At the rev-vdW-DF2 level, the reaction Mo(CH2CHCH2)* + O* → Mo* + CH2CH(CH2)O* on Mo(110) (remark: this method missed its lab check; only an estimate, as no saddle converged) shows an activation barrier from the separately adsorbed reactants of 2.01 eV.

According to optB88-vdW//rev-vdW-DF2, the reaction Me-amd* + O* → CH3NC(CH3)NCH2* + OH* on Ru(0001) (Me-amd: N,N'-dimethylacetamidinate) (remark: the same calculation in rev-vdW-DF2 missed its lab check) has an activation barrier from the separately adsorbed reactants of 1.42 eV.